1. HgMnSSe (Cm), on the lattice of HgZnSSe: DFT-r2SCAN net spin moment 1.2 Bohr magnetons per atom
2. MgIrNiGa (F4̄3m): vdW-DF-C09 (remark: without LO-TO splitting) ω_max(Γ) 340 cm⁻¹
3. HfWSe₄ (P2/m): revTPSS (remark: doubtful: it includes the strain energy of another functional's geometry) heat of formation -0.8 eV per atom
4. NaYIn₂I₆ (R3): DD-PBE0 calculated E_g (direct) 3.609 eV